- monoclinic Ta3Si5Ge (#5): DFT (PBEsol) (remark: without LO-TO splitting) highest optical phonon frequency at Γ 407 cm^-1
- monoclinic Ge7S5Se2 (#12): MACE-MPA-0 (machine-learned potential) (remark: without LO-TO splitting) highest optical phonon frequency at Γ 228 cm^-1
- rhombohedral Al2Ga3P4As (#160): PET-OMAD-S (machine-learned potential) (remark: without LO-TO splitting) highest optical phonon frequency at Γ 444 cm^-1
- rhombohedral LiIr2NaO6 (#146): MACE-MPA-0 (machine-learned potential) (remark: without LO-TO splitting) highest optical phonon frequency at Γ 635 cm^-1